Calculated properties

We ran r2SCAN+rVV10 with HSE06 band edges on a F substitutional on Se (F_Se) in β-InSe (growth conditions most conducive to defect formation) (remark: further charges may be stable) and found that its ΔE_f(q = +1) with the Fermi energy at the VBM is 0.47 eV, its ΔE_f(q = 0) with the Fermi energy at the VBM is 1.36 eV and its ΔE_f(q = -1) with the Fermi energy at the VBM is 2.16 eV.